DFT results

| formula | symmetry | case | theory | result | measured |
|---|---|---|---|---|---|
| MoHfCN | P3m1 | - | LDA | DOS near EF (about ±0.2 eV) 0.693 states/eV per atom; mean Fermi velocity ⟨vF⟩ 3.125 10⁵ m/s | - |
| LiCdPtSn | F-43m | - | PET-MAD-S 1.6 (machine-learned potential) | heat of formation -0.5 eV per atom | - |
| TiO2(B) | C2/m | +1.2% uniaxial strain along [010] | GFN1-xTB (tight binding) | energy relative to the unstrained structure 0.783 meV/atom; uniaxial stress (+ tensile, − compressive) 1.960 GPa | - |
| Zn2SeTe | R3m | - | r2SCAN | theoretical energy band gap 1.1 eV | ZnSe0.5Te0.5 (alloy, F-43m): band gap = 2.3 eV |